Simulation summary

1. VNi2Se4 [#111]: r2SCAN+rVV10 Ni 3d projected DOS at the Fermi level (states/eV per Ni atom) 0.22, V 3d projected DOS at the Fermi level (states/eV per V atom) 0.097, Se 4p projected DOS at the Fermi level (states/eV per Se atom) 0.071
2. melilite-type CuSr2Si2O7: r²SCAN effective hole mass parallel to the ab plane 8.8 m_e
3. Pu2MnNa3Te6 [#12]: r2SCAN+rVV10 modulus of the Mn atomic spin moment with SO coupling 4.47 Bohr magnetons, modulus of the Pu atomic spin moment with SO coupling 4.58 Bohr magnetons, net μ_spin (SOC) 13.76 μB per formula unit
4. BiCuSr [#194]: r2SCAN+rVV10 optical dielectric constant (real part, 633 nm) 27, ε2 at 633 nm 26
5. Cu2PtRh [#12]: r²SCAN C11 341 GPa, C12 133 GPa, C13 140 GPa, C22 381 GPa, C23 170 GPa, C33 340 GPa
6. Nb3Te2 [P21/m]: r²SCAN C11 190 GPa, C12 60.0 GPa, C13 49.0 GPa, C22 145 GPa, C23 56.1 GPa, C33 157 GPa
7. Ti3Ca4O10 [#139]: r2SCAN shifted to the HSE06 gap direct absorption onset at α = 1 μm⁻¹ 4.18 eV, calculated absorption threshold measured from the band-gap energy 0.79 eV, direct absorption onset at α = 10 μm⁻¹ 4.45 eV, direct absorption coefficient at 589 nm 0.00 per μm, ideal solar cell efficiency for a 0.5 μm thick absorber with direct absorption only 0.0 %
8. Au2SbF8 [#12]: r2SCAN+rVV10 plasma frequency ωp 2.56 eV, root mean square (RMS) electron velocity on the Fermi surface 7.55 ×10⁵ m/s, electrical resistivity times electron MFP 56.5 ×10⁻¹⁶ Ω m², lowest plasma frequency ωp 0.06 eV, maximum plasma frequency 4.43 eV, ρλ product along the best axis 18.9 ×10⁻¹⁶ Ω m²